NH2/H-terminated Si(100)-(2×1) (one of each per dimer, all NH2 on the same side of the dimer row), HfCl4 adsorbed, supercell area of 1.18 nm²; r2SCAN+rVV10 (remark: not checked against measurements); adsorption energy for molecular (undissociated) adsorption, negative if favourable: -1.83 eV
amorphous HfO2 with 6.7 OH/nm², SiH3Cl adsorbed, supercell area of 1.19 nm²; HSE06-D3(BJ)//r2SCAN+rVV10 (remark: not checked against measurements; one patch of a glass that a learned potential made); adsorption energy for molecular (undissociated) adsorption, negative if favourable: -0.82 eV